First-principles data

Formula	Space group	Case	Functional	Remark	Result
free-standing (001)-cut slab of Pbca TiO2 (brookite) containing 6 layers of metal atoms	-	indexed on a 9.2 × 5.4 × 5.1 Å cell, with 3 H2O taken up on each face per 50 Å² cell	r2SCAN+rVV10	not checked against measurements	percentage change from bulk in the separation of cation layers 1 and 2 (labelled from the surface inwards, mean of upper and lower faces) 0.0 %; percentage change from bulk in the separation of cation layers 2 and 3 (labelled from the surface inwards, mean of upper and lower faces) 0.1 %; percentage change from bulk in the separation of cation layers 3 and 4 (labelled from the surface inwards, mean of upper and lower faces) -0.3 %
Ru	P63/mmc	free-standing 1.17 nm thick (10-10) film, 10 atomic layers, both faces Ru-terminated and cut 0.78 Å above the next layer, 300 K, current along [0001]	r²SCAN	not checked against measurements; magnetic here, unlike the bulk, perhaps spuriously; functionals differ widely on its moments	ballistic conductance per unit width 16.2 G₀/nm; ballistic conductance normalised to cross-sectional area 1.07 ×10¹⁵ S/m²; bulk-normalized ballistic conductance per area 0.639; electrical conductivity normalized to the bulk value for the same constant relaxation time 0.382; ratio of majority-spin to total ballistic conductance 53 %
the reactant complex of the gas-phase protolysis AlF3 + H2O2 → Al(OOH)F2 + HF	-	singlet	PW6B95-D3(BJ)//ωB97X-D3(BJ)	not checked against measurements	H_rel (298 K, separated reactants as zero) -115.1 kJ/mol
transition state for diffusion of H into the Ni-terminated δ-Ni2Si(100) surface	-	axes b < a < c, 1.9 H atoms/nm², between its most stable site up to 2.15 Å deep and that 2.15 to 4.3 Å deep	rev-vdW-DF2	-	H height above the topmost atoms of the clean surface -3.08 Å; distance from the hydrogen atom to its nearest nickel neighbor 1.54 Å; distance from the hydrogen atom to its nearest silicon neighbor 1.82 Å; net Bader charge of H -0.27 e
4-atom Mo cluster on bare Si0.5Ge0.5(100), with buckled dimers (p(2×2))	-	lowest heaped or upright form	r2SCAN+rVV10	an atom lies within the surface; the heaped form may be barely stable, or a saddle	shortest intracluster Mo–Mo distance 2.32 Å; d_min(Si_surf) 2.46 Å; net atomic charge summed over the cluster, Bader method 1.16 e; cluster-projected net spin moment, Hirshfeld scheme 0.4 Bohr magnetons; E_adh (vs. isolated cluster at its as-adsorbed geometry, positive if bound) 10.61 eV
substrate-free ZrO2 film 3 cation layers thick, cut parallel to the (211) plane of the antipolar Pbca crystal	-	indexed on a 10.1 × 5.3 × 5.1 Å cell, bare	r2SCAN+rVV10	not checked against measurements	mean d(M–O_2c) at the surface 2.00 Å; Bader partial charge averaged over surface oxygen atoms bridging 2 cations -1.25 e; mean d(M–O_3c) at the surface 2.17 Å; Bader partial charge averaged over surface oxygen atoms bridging 3 cations -1.34 e; mean d(M–O_4c) at the surface 2.19 Å; Bader partial charge averaged over surface oxygen atoms bridging 4 cations -1.35 e
Nb (single atom) / free-standing pristine 1L 1T-SnS2	-	-	HSE06+rVV10 on r2SCAN+rVV10 geometries	not checked against measurements; may not be converged; assumes that the spin changes freely	through-sheet diffusion barrier from the deepest site 3.73 eV
bare Mo(110) vs. a-SiO2 (4.1 OH/nm²)	-	initial uptake of tricarbonyl(trimethylenemethane)ruthenium after the inhibitor pyridine (100 Pa; a full layer wherever it stays), precursor at 10 Pa	transition-state theory on rev-vdW-DF2//r2SCAN+rVV10 (no better than guessing on published processes)	this method missed its lab check on sticking probabilities; first steps on ideal surfaces, not a film's selectivity; one patch of a glass that a learned potential made; the reference surface relaxed to a lower form; the slab has a lower form; this approach missed its lab check on selectivity; uptake on Mo(110) may be too high	log10[uptake rate on Mo(110) / uptake rate on SiO2] at 150 °C -20.5
O-site F dopant in a-InGaZnO4	-	at an O site originally bonded to Ga at 1.83 Å, Ga at 1.85 Å, Zn at 1.96 Å, Fermi level at the conduction band minimum, against ½F2 and ½O2	r²SCAN	a learned potential made the glass; not checked against measurements; one site in one model	E_form, charge state +1 -0.46 eV
reaction 1/2 [RhCl3]2(g) + 3/2 HCHO(g) → Rh(s) + 3/2 CO(g) + 3 HCl(g)	-	-	ωB97M-V with measured sublimation enthalpies	this method missed its lab check	enthalpy of reaction at 298 K -2.56 eV
gas-phase reaction GaH2(OEt) → GaH3 + MeCHO	-	-	ωB97M(2)//PBE0-D3(BJ)	not checked against measurements	heat of reaction at 298 K (ΔH, negative if exothermic) 128.8 kJ/mol
Ir(111)-(2×2) with 0.25 ML of O in fcc sites	-	surface Ir atom (bonded to 9 Ir, and to Cl of the adsorbate; 1.2 Å below the adsorbate-free surface's top heavy atom; one of 2 alike) beside reacted PCl3 (split into Cl2P (on Ir and O) and Cl (on Ir)), coverage 0.98 per nm²	RPBE ΔSCF on r2SCAN+rVV10 geometries	its lab check passed, but had no case like this; other products may be lower	EB(Ir 4f7/2) (EF = 0, calibrated to one experimental line) 60.44 eV; EB(Ir 4f7/2) − EB(substrate Ir 4f7/2) -0.36 eV
reaction NiCp2* → Ni(Cp)* + (Cp)* on Ni/Si-terminated NiSi(111) precovered with 1.9 (Cp) per nm²	-	1.54 nm² cell	harmonic transition-state theory on r2SCAN+rVV10//rev-vdW-DF2	the same calculation in rev-vdW-DF2 missed its lab check on clean surfaces' barriers; any barrier to entering the layer is left out; DFT didn't follow the whole path; may be too fast, as any rise to the separated fragments isn't counted	log10(sr) at 300 °C, with sr the reactive sticking coefficient without blocking by the layer -4.1
β-Si3N4(0001) surface with 6.0 NH2 and 6.0 NH groups per nm²	-	Al atom (bonded to 3 Cl, and to N of the surface) of intact adsorbed AlCl3, coverage 0.67 per nm²	r2SCAN on r2SCAN+rVV10 geometries	-	ground-state q_Bader(Al) 2.40 e; final-state partial charge on Al from Bader analysis, including the charge of the core hole 2.62 e; gain in QTAIM electron population of the adsorbate due to the core hole (exaggerates the charge transfer) 0.20
WCl5 adsorbed on TiN(111) with a full monolayer of O at the next N lattice sites and 1/3 ML H bonded to the O	-	coverage 1.08 per nm², intact	r2SCAN+rVV10	an idealized termination	deformation energy of the substrate 0.16 eV; energy cost of distorting the adsorbate from its free geometry to its adsorbed geometry 0.30 eV; adsorbate-surface interaction energy E_int at the adsorbed geometry -1.81 eV; change in nonlocal dispersion energy on adsorption -0.51 eV; ΔZPE of adsorption 0.01 eV; highest harmonic vibrational frequency of the adsorbate 423 1/cm
a-HfO2 with a surface OH coverage of 6.7 per nm²	-	(cyclopentadienyl)trimethoxohafnium adsorbed, 1.19 nm² cell	HSE06-D3(BJ)//r2SCAN+rVV10	not checked against measurements; one patch of a glass that a learned potential made	molecular ΔE_ads (negative for binding) -2.79 eV
Ge–Ge bond rupture on H₂O attack in aqueous medium (germanium represented by the cluster Ge(GeH3)2F–GeH3)	-	3 further explicit waters, in pure water, direct path with no adduct	ωB97M-V/SMD//B3LYP-D4	this method missed its lab check; the change with temperature is unreliable; a lower path may exist; ωB97M-V's barriers for Ge and SiGe are far above those from measured etch rates	overall free-energy barrier ΔG‡ (80 °C, largest climb from the reactants or any earlier minimum) 160.0 kJ/mol; base-10 logarithm of the per-bond Eyring rate (s⁻¹) in neat water at 80 °C -10.8; overall free-energy barrier ΔG‡ (160 °C, largest climb from the reactants or any earlier minimum) 172.5 kJ/mol; base-10 logarithm of the per-bond Eyring rate (s⁻¹) in neat water at 160 °C -7.8
Be-for-Al substitution at the (21-30) 180° domain wall of wurtzite-structure AlN	-	an IDB* with a kink every 2½ cells, whose step moves those kinks, charge -1, one defect per 82 Å² of wall	r2SCAN on r2SCAN+rVV10 geometries	not checked against measurements; uncorrected for its images' field, which can attract the wall	binding energy of the defect to the domain wall, positive for attraction 0.156 eV; absolute domain-to-domain energy difference of the defect 0.000 eV
loss of H⁺ and 2 H2O from [Ti(OH)4(H2O)2] to form [TiO(OH)3]⁻ in water	-	-	r2SCAN-D4/SMD//B3LYP-D4 with no outer waters and a literature proton hydration energy	the same calculation in ωB97M-V/SMD missed its lab check; the method's mean absolute error on like measurements is 4.0 log units	pK_a at 25 °C 4.5
amorphous In-Ga-Zn oxide (In:Ga:Zn = 2:2:1)	-	O atom (bonded to 3 In; to 3 In and 1 Zn without the defect; 3.98 Å from the defect) at interstitial H (charge -1; as a hydroxyl; nearest metals Zn at 2.5 Å, In at 2.7 Å, Zn at 2.7 Å, In at 3.0 Å and Ga at 3.1 Å)	LAK on r2SCAN geometries	such values missed their lab check; a learned potential made the glass; metals trap two of the electrons, and in HSE06 such forms are almost never as stable as charge +1	oxygen-17 quadrupolar coupling C_Q 4.20 MHz
Sb_4 cluster adsorbed on a freestanding MoS2 monolayer with a top-side S vacancy concentration of 1/16	-	lowest form found, unreacted with the surface	r2SCAN+rVV10	this method missed its lab check	Eb/n relative to isolated gas-phase atoms (positive = bound) 2.60 eV
B(OMe)3 adsorbed on bare Cu(111)	-	coverage 1.14 per nm², intact	r2SCAN+rVV10	this method missed its lab check	electronic adsorption energy ΔE_ads, exothermic negative -0.77 eV
alpha-quartz SiO2	P3221	S on O's site next to S on O's site, charge +2, atom: Si with 3 O at 1.58 to 1.59 Å and 1 S at 2.32 Å, 2.3 Å from the defect	r²SCAN	-	Si Bader charge q (ground state) 3.12 e; defect-induced change in the Bader charge on silicon -0.11 e
monoclinic (P21/c) HfO2 with Mg on 3.12% of the cation sites and compensating vacancies on 1.56% of the O sites	-	clamped to the polar phase's (111) plane at 0% biaxial strain, in its own lowest orientation, one quasi-random Hf31MgO63 cell	HSE06 on r2SCAN+rVV10 geometries	not checked against measurements; the monoclinic phase is strongly distorted	highest occupied level relative to that of the polar Pca2_1 film, aligned at the anions -0.08 eV; CBM relative to the polar Pca21 film's CBM, anion-aligned 0.16 eV
gaseous SiH2(PH3)⁺	-	doublet, cation of: dihydrido(phosphine)silicon	ωB97X-D3(BJ)	-	stockholder (Hirshfeld) charge on Si 0.40 e; stockholder (Hirshfeld) charge on each H atom attached solely to the central Si -0.01 e; q_Hirshfeld(PH3) 0.61 e; Hirshfeld spin density on Si 0.79; Hirshfeld spin on each terminal H bound directly to the central Si 0.04; Hirshfeld ρ_spin(PH₃) 0.12
gas-phase dissociative electron attachment e⁻ + BMe2(OiPr) → BMe2⁻ + OiPr	-	-	ωB97M-V//ωB97X-D3(BJ)	not checked against measurements	thermochemical reaction threshold ΔE(0 K) 5.88 eV
adsorbed SiH2Cl2 on a bare α-Al2O3 (0001) surface	-	coverage 0.73 per nm², reacted: split into SiH2 (on O) and 2 × Cl (on Al), 2 Si-Cl bonds opened	HSE06-D3//r2SCAN+rVV10	not checked against measurements; other products may be lower	reactive adsorption energy relative to the gas-phase molecule (negative = exothermic) -3.34 eV
clean tungsten (110) surface	-	reaction Mo(NMe2)4 → C8H23MoN4* + H* (by C-H scission; Mo(NMe2)4 = tetrakis(dimethylamido)molybdenum) at a full inhibitor layer of acetylacetone (enol) (bound by Hacac → C5H7O2* + ½ H2; 2.7 per nm²), 1.48 nm² cell	optB88-vdW//r2SCAN+rVV10	not checked against measurements; a product has no bond to the surface, and might desorb	reaction energy with the products still adsorbed, referenced to the separated reactants -0.24 eV
outward diffusion of O at the Al/Ni-terminated NiAl(110) surface	-	the most weakly bound atom of an adsorbed layer of 10.0 O atoms/nm² (7 per cell), with the others left on the surface, from its most stable site 2.15 to 4.3 Å deep to that up to 2.15 Å deep	rev-vdW-DF2	not checked against measurements	energy barrier for the entire pathway, neglecting zero-point vibrational energy 0.53 eV; ΔE_ZPE (transition state minus initial state) -0.02 eV; attempt frequency at 300 °C 7.6e+12 s⁻¹
rutile TiO2 with 1 Ti replaced by Ge in a supercell of 8 formula units	-	(110) film clamped to the lattice of RuO2, space group Cm	PBEsol	not checked against measurements; for one orientation of the dopants	lowest zone-centre optical mode frequency (24-atom cell, LO–TO splitting neglected) 32 1/cm; maximum zone-center optical frequency ω_max for the 24-atom cell excluding LO-TO splitting 804 1/cm
aqueous cleavage of the Ge-O bond of Ge(OH)3-OSiH3 (a cluster model of SiGe's oxide) by two HF	-	3 further explicit waters, etchant at 1 mol/L, its parts already together, associative path	ωB97M-V/SMD//B3LYP-D4	this method missed its lab check	gas-phase electronic component of the free-energy barrier at 25 °C -52.7 kJ/mol; continuum solvation term of the activation Gibbs energy ΔG‡ at 25 °C 17.8 kJ/mol; ZPE part of the Gibbs barrier (25 °C) 11.9 kJ/mol; thermal enthalpy correction to ΔG‡ (excluding ZPE) at 25 °C -4.0 kJ/mol; −TΔS contribution to ΔG‡ at 25 °C 65.9 kJ/mol
the gas-phase reaction SiF3(OPh) → SiF3 + OPh	-	-	a collision-limit estimate on CCSD(T)//PBE0-D3(BJ)	not checked against measurements	upper-limit estimate of log10(k∞ / s⁻¹) at T = 200 °C -30.4; upper-limit estimate of log10(k∞ / s⁻¹) at T = 300 °C -21.7; upper-limit estimate of log10(k∞ / s⁻¹) at T = 400 °C -15.6